Calculations on Ba2SrIn2P4 (space group C2/m) with HSE yield a volume of 28.2 Å³/atom.